Calculated properties

compound	symmetry	functional	result	experiment
calcium copper zinc phosphide Ca2CuZn2P3	P63/mmc	r2SCAN, averaged at 300 K	mean hole mass 0.33 mₑ	-
SnCsICl2	P4/mbm	r2SCAN+rVV10, averaged at 300 K	mean hole mass 0.11 mₑ	-
LaSnI5	Cmcm	r2SCAN+rVV10, averaged at 300 K	mean hole mass 0.53 mₑ	-
chalcopyrite AlAgS2	-	a calculation of effective masses (r2SCAN on HSE06's structure, without spin-orbit coupling)	mean hole mass 2.25 mₑ; density-of-states mass of the electrons 0.25 mₑ; electron mass in the lightest direction 0.25 mₑ; electron mass in the heaviest direction 0.25 mₑ; electrons' distance to the next band at their edge 0.74 eV; density-of-states mass of the holes 6.14 mₑ	-
O3-ScNaO2	-	a calculation of effective masses (r2SCAN on HSE06's structure, without spin-orbit coupling)	mean hole mass 1.79 mₑ; density-of-states mass of the electrons 2.78 mₑ; electron mass in the lightest direction 1.07 mₑ; electron mass in the heaviest direction 1.74 mₑ; electrons' distance to the next band at their edge 2.12 eV; density-of-states mass of the holes 4.12 mₑ	-
Al3Zn2Sb3Se2	Imm2	r2SCAN+rVV10, averaged at 300 K	mean hole mass 0.30 mₑ	-
AlGeSe	R-3m	r2SCAN, averaged at 300 K	mean hole mass 0.41 mₑ	-
BaSrO2	R-3m	r2SCAN, averaged at 300 K	mean hole mass 1.94 mₑ	-
BaO	P63/mmc	a calculation of effective masses (r2SCAN on HSE06's structure, without spin-orbit coupling)	mean hole mass 1.47 mₑ; density-of-states mass of the electrons 0.43 mₑ; electron mass in the lightest direction 0.38 mₑ; electron mass in the heaviest direction 0.581 mₑ; electrons' distance to the next band at their edge 2.63 eV; density-of-states mass of the holes 3.607 mₑ	BaO (phase not stated): electron mass = 0.86 m_e (500 to 700 K, polaron, Hall mobility)
Si3P2	C2/m	r2SCAN, averaged at 300 K	mean hole mass 0.42 mₑ	-
ferroelectric Ta2Bi2SrO9	-	r2SCAN, averaged at 300 K	mean hole mass 3.87 mₑ	-
AlTaO4	P2/c	r2SCAN, averaged at 300 K	mean hole mass 2.03 mₑ	-
Tl2SnAs2S6	P-3	r2SCAN, averaged at 300 K	mean hole mass 1.40 mₑ	-
CdSbAsO6	P312	a calculation of effective masses (r2SCAN on HSE06's structure, without spin-orbit coupling)	mean hole mass 4.74 mₑ; density-of-states mass of the electrons 0.28 mₑ; electron mass in the lightest direction 0.26 mₑ; electron mass in the heaviest direction 0.32 mₑ; electrons' distance to the next band at their edge 3.76 eV; density-of-states mass of the holes 8.67 mₑ	-
KAgO	Cmme	r2SCAN, averaged at 300 K	mean hole mass 0.96 mₑ	-
CsAgPdCl6	F-43m	a calculation of effective masses (r2SCAN on HSE06's structure, without spin-orbit coupling)	mean hole mass 2.37 mₑ; density-of-states mass of the electrons 0.83 mₑ; electron mass in the lightest direction 0.39 mₑ; electron mass in the heaviest direction 0.39 mₑ; electrons' distance to the next band at their edge 1.94 eV; density-of-states mass of the holes 10.42 mₑ	-
Na2SiO3	Cmc21	a calculation of effective masses (r2SCAN on HSE06's structure, without spin-orbit coupling)	mean hole mass 4.46 mₑ; density-of-states mass of the electrons 0.48 mₑ; electron mass in the lightest direction 0.47 mₑ; electron mass in the heaviest direction 0.49 mₑ; electrons' distance to the next band at their edge 4.15 eV; density-of-states mass of the holes 8.53 mₑ	-
LuScB2O6	P21/c	r2SCAN, averaged at 300 K	mean hole mass 1.92 mₑ	-
ordered W0.5Mo0.5O3	Pm	r2SCAN+D4, averaged at 300 K	mean hole mass 1.81 mₑ	-
ThCa2P2Br2	R-3m	r2SCAN+rVV10, without spin-orbit coupling, averaged at 300 K	mean hole mass 1.16 mₑ	-
CsTlBi2S4	P2/m	r2SCAN, averaged at 300 K	mean hole mass 0.58 mₑ	-
BiNbO4	C2/c	r2SCAN, averaged at 300 K	mean hole mass 0.89 mₑ	-
KGeP	R3m	r2SCAN+rVV10, averaged at 300 K	mean hole mass 0.43 mₑ	-
ZrGeTe3Se	Pnma	r2SCAN+rVV10, averaged at 300 K	mean hole mass 0.49 mₑ	-
Sr2CrOsO6	R-3	r2SCAN, averaged at 300 K	mean hole mass 2.08 mₑ	-
Ga3AsP2	P3m1	r2SCAN, averaged at 300 K	mean hole mass 0.411 mₑ	-
half-Heusler ScPtSb	F-43m	a calculation of effective masses (r2SCAN on HSE06+D3's structure, without spin-orbit coupling)	mean hole mass 0.37 mₑ; density-of-states mass of the electrons 2.77 mₑ; electron mass in the lightest direction in r2SCAN 1.07 mₑ; electron mass in the heaviest direction 1.07 mₑ; electrons' distance to the next band at their edge 0.78 eV; density-of-states mass of the holes 1.35 mₑ	-
barium bismuth oxide Ba4Bi2O	I4mm	r2SCAN+rVV10, averaged at 300 K	mean hole mass 0.32 mₑ	-
kotoite-type Cd3B2O6	-	r2SCAN, averaged at 300 K	mean hole mass 1.52 mₑ	-
copper zirconium tantalum sulfide CuZrTaS5	P21/m	r2SCAN+rVV10, averaged at 300 K	mean hole mass 1.32 mₑ	-
thallium lanthanum cadmium selenide TlLaCd2Se4	P-3m1	r2SCAN+rVV10, averaged at 300 K	mean hole mass 0.79 mₑ	-
lithium chromium tin selenide LiCrSn2Se6	P-31m	r2SCAN+rVV10, averaged at 300 K	mean hole mass 0.98 mₑ	-